DFT results

According to transition-state theory on ωB97M-V//r2SCAN+rVV10, HfCl4 adsorbed on a full inhibitor layer of dichlorodimethylsilane (bound by SiMe2Cl2 + H* → SiC2H6Cl* + HCl; 3.3 per nm²) on a-HfO2 with a surface OH coverage of 6.7 per nm² (supercell area of 1.19 nm²) (remark: not checked against measurements; one patch of a glass that a learned potential made; with estimated vibrations) has an Arrhenius E_des for intact molecular desorption at 250 °C of 0.80 eV, a log10 k_des (k_des in s⁻¹) for desorption of the intact molecule at 150 °C of 8.7, a log10 k_des (k_des in s⁻¹) for desorption of the intact molecule at 250 °C of 10.5 and a log10 k_des (k_des in s⁻¹) for desorption of the intact molecule at 350 °C of 11.8.

At the transition-state theory on optB88-vdW//r2SCAN+rVV10 level, tricarbonyl(trimethylenemethane)ruthenium adsorbed on a full inhibitor layer of p-toluidine (bound by toluidine → C7H8N* + ½ H2; 1.9 per nm²), less one molecule per cell, on pristine Ru(0001) (supercell area of 1.57 nm²) (remark: not checked against measurements; with estimated vibrations) shows an Arrhenius E_des for intact molecular desorption at 250 °C of 3.22 eV, a log10 k_des (k_des in s⁻¹) for desorption of the intact molecule at 150 °C of -20.2, a log10 k_des (k_des in s⁻¹) for desorption of the intact molecule at 250 °C of -12.9 and a log10 k_des (k_des in s⁻¹) for desorption of the intact molecule at 350 °C of -7.9.

At the transition-state theory on r2SCAN+rVV10 level, tetrakis(dimethylamido)hafnium adsorbed on a full inhibitor layer of phenol (bound by phenol → C6H5O* + ½ H2; 2.7 per nm²) on pristine W(110) (supercell area of 1.48 nm²) (remark: not checked against measurements; with estimated vibrations) shows an Arrhenius E_des for intact molecular desorption at 250 °C of 0.91 eV, a log10 of the desorption prefactor of the molecularly adsorbed species in s⁻¹ at 250 °C of 19.1, a log10 k_des (k_des in s⁻¹) for desorption of the intact molecule at 150 °C of 8.2, a log10 k_des (k_des in s⁻¹) for desorption of the intact molecule at 250 °C of 10.3 and a log10 k_des (k_des in s⁻¹) for desorption of the intact molecule at 350 °C of 11.7.

At the transition-state theory on rev-vdW-DF2//r2SCAN+rVV10 level, SiH3(NSi2H6) adsorbed on a full inhibitor layer of aniline (bound by aniline → C6H6N* + ½ H2; 4.5 per nm²), less one molecule per cell, on pristine TiN(100) (supercell area of 1.78 nm²) (remark: not checked against measurements; with estimated vibrations) shows an Arrhenius E_des for intact molecular desorption at 250 °C of 1.03 eV, a log10 k_des (k_des in s⁻¹) for desorption of the intact molecule at 150 °C of 7.8, a log10 k_des (k_des in s⁻¹) for desorption of the intact molecule at 250 °C of 10.1 and a log10 k_des (k_des in s⁻¹) for desorption of the intact molecule at 350 °C of 11.7.